Calculated properties

Crystal; Space group; System; Theory; Remark; Result
a-Si2N2O slab carrying 1.7 NH2, 3.4 OH and 3.4 NH per nm² of surface; -; etch step (*NH)2(*O)SiF + HF(g) → (*NH)(*O)SiF2 + *NH2 (HF breaking the Si-N back bond), on the Si atom starting with Si–F (1.59 Å), Si–O (1.64 Å) and Si–N (1.69, 1.71 Å) bonds, rupture of the 1.71 Å bond, 1.18 nm² per cell; r2SCAN+rVV10; "this method missed its lab check on barriers; its edge-sharing tetrahedra may be unusually reactive; one patch of a glass that a learned potential made; one site of one small amorphous model; the surface is metastable, as it has a lower form"; "activation energy Ea with respect to the adsorbed reactant state 0.94 eV; barrier height relative to the separated reactants 0.28 eV; energy barrier for the reverse reaction 1.60 eV"
β-ZrF4(100) slab; -; reaction Zr(Me2amd)* + 3 F* → Zr vacancy + ZrF3(Me2amd)(g) (Me2amd = N,N'-dimethylacetamidinate) at a top Zr atom (originally bonded to 6 F), 1.54 nm² supercell; RPBE//r2SCAN+rVV10; not checked against measurements; desorption energy of the volatile etch product 0.44 eV
β-Si3N4; -; Bi substitutional on Si, overall spin moment 0 μB when the defect charge is +1, 1 μB when it is 0; HISS; "one charge is never the lowest (negative U); such values missed their lab check"; "E_rel (q = +1, from the q = 0 geometry) 0.97 eV; mean number of phonons emitted (Huang–Rhys factor) on relaxing in charge state +1 from the charge 0 geometry 14; ħΩ (charge +1, +1/0 configuration coordinate) 62 meV; E_rel (q = 0, from the q = +1 geometry) 1.01 eV; mean number of phonons emitted (Huang–Rhys factor) on relaxing in charge state 0 from the charge +1 geometry 15; ħΩ (charge 0, +1/0 configuration coordinate) 59 meV"
CH2CH2I(ads) → C2H4(ads) + I(ads) on the Ni(111) surface; -; -; harmonic transition-state theory on rev-vdW-DF2; "this method missed its lab check on barriers; the saddle is mainly another motion than the bond's breaking"; "log10(k1/s⁻¹), forward step, T = 200 °C 11.5; log10(k1/s⁻¹), forward step, T = 300 °C 11.6; log10(k1/s⁻¹), forward step, T = 400 °C 11.7; log10 of the reverse rate constant in s⁻¹ at 300 °C, per site at unit coverages -8.0"
a free-standing (112) film of 8 cation layers cut from tetragonal (P42/nmc) HfO2; -; indexed on a 3.6 × 3.6 × 5.2 Å cell, with 1 H2O taken up on each face per 36 Å² cell; one-shot HSE06 on r2SCAN+rVV10 orbitals and geometries; "not checked against measurements; it may have no barrier to the lower form; sensitive to the arrangement of H; only metastable"; ionisation potential shift relative to the clean slab (measured from the bulk valence band maximum, averaged over the two faces) 1.67 eV
bare (-111) surface of monoclinic ZrO2; -; "surface O atom (bonded to 2 Zr, and to Si of the adsorbate; 0.2 Å above the adsorbate-free surface's top heavy atom) beside reacted SiMe3(NHSiMe3) (split into C3H9Si (on O) and C3H10NSi (on Zr)), coverage 0.75 × 10¹⁴ cm⁻²"; r2SCAN+rVV10; other products may be lower; "shortest O-Zr bond distance 2.18 Å; maximum bond distance r_max(O–Zr) 2.24 Å; O(surface)-Si(adsorbate) bond distance 1.66 Å"
the reaction Al(CH3)3F* → Al(CH3)2F* + CH3* on Al-terminated RuAl(100); -; -; harmonic transition-state theory on r2SCAN+rVV10//rev-vdW-DF2; "the same calculation in rev-vdW-DF2 missed its lab check on barriers; the saddle has no imaginary mode on a rigid slab"; "log10(k1/s⁻¹), forward step, T = 200 °C 10.8; log10(k1/s⁻¹), forward step, T = 300 °C 11.1; log10(k1/s⁻¹), forward step, T = 400 °C 11.3; log10 of the reverse rate constant in s⁻¹ at 300 °C, per site at unit coverages 9.5"
YF3(010) surface; -; top Y atom (originally bonded to 8 F) carrying 2 acac (the surface has 2 F fewer), 1.66 nm² supercell; r2SCAN+rVV10; a state may be metastable; "atomic charge of Y from Bader analysis 2.41 e; total Bader charge on the ligands -1.47 e; outward relaxation of the Y atom 0.15 Å; smallest bond length linking the yttrium atom to the surface 2.28 Å; number of bonds still linking the Y atom to the surface 6"
ZrCl; R-3m; at the r2SCAN equilibrium geometry; LAK; "without dispersion, so weakly bound layers or chains may lie too far apart; the lattice has imaginary phonons at 295 K in one or more functionals"; average carrier speed at the Fermi level 2.07 ×10⁵ m/s
a-SiO2 (4.1 OH/nm²); -; "MoO2Cl2 adsorbed on a full inhibitor layer of butylphosphonic acid (bound by BuPO3H2 + OH* → PC4H10O3* + H2O; 3.4 per nm²), surface cell area 1.45 nm²"; r2SCAN+rVV10; "not checked against measurements; includes a rearrangement of the surface; one patch of a glass that a learned potential made; the slab has a lower form"; non-dissociative adsorption energy (negative if bound) -0.87 eV
the gas-phase reaction MoBr5 + SiH4 → MoHBr4 + SiH3Br; -; -; PBE0-D3(BJ); not checked against measurements; "one-step barrier height in enthalpy at 298 K with respect to the free reactants 40.2 kJ/mol; entropy change from separated reactants to the transition state of one step (298 K, 1 bar) -151 J/(mol K)"
amorphous In-Ga-Zn oxide (In:Ga:Zn = 1:1:4); -; "O atom (neighbours Zn at 1.95 Å (which has 3 O), Zn at 1.95 Å (4 O), In at 2.17 Å (5 O), In at 2.29 Å (5 O); 3.07 Å from the defect) at an O vacancy holding one H (charge +1; as H on metal; the missing O was bonded to 4 Zn; nearest metals Zn at 1.9 Å, Zn at 2.1 Å, Zn at 2.4 Å, Zn at 2.8 Å and Zn at 2.9 Å)"; LAK on r2SCAN geometries; "such values missed their lab check; a learned potential made the glass; the sign means little, as η is near 1"; "¹⁷O quadrupole coupling C_Q (eQV_zz/h) -1.00 MHz; quadrupolar asymmetry parameter ηQ 0.70"
interstitial O in amorphous In-Ga-Zn oxide (In:Ga:Zn = 2:1:3); -; at a site where it rests at charge 0 as a peroxide ion, with O bonded to In at 2.15 Å, In at 2.27 Å, and O bonded to Zn at 1.93 Å, Zn at 2.07 Å, Fermi level at the conduction band minimum, against ½O2; DD-PBE0; "a learned potential made the glass; not checked against measurements, and a related check on crystals missed; a single hole may be bound too weakly; one site in one model"; E_f (q = -1) 0.18 eV
gaseous CFCl2⁻; -; singlet, anion of: dichlorofluoromethyl radical; ωB97X-D3(BJ); -; zero point energy (ZPE) 0.180 eV
reaction AlH2(EtCp)* → AlH2* + (EtCp)* on Al/Ir-terminated IrAl(110); -; -; r2SCAN+rVV10//rev-vdW-DF2; "the same calculation in rev-vdW-DF2 missed its lab check; a bond is so stretched that an adsorbate may be little more than its pieces; a pose with a barely broken bond is lower; the path may rise further; only an estimate, as no saddle converged"; ETS − EIS, with the adsorbed reactant as initial state 0.03 eV
regular network Ga-O bond near the interface of a-InGa3Zn2O8 with an a-Al2O3 overlayer; -; 1.3 Å into the amorphous Al2O3 from interface 1, total charge 0, reaction: among the atoms of Ga-O + H2, a step that breaks H-H and forms O-H and Al-H; HSE06; "one path at one site in one model; not checked against measurements"; "initial-state energy, EIS, with the lone neutral site and H2 in the gas phase as the energy zero 1.03 eV; formation energy of the final state from the neutral site and gas-phase H2 1.93 eV"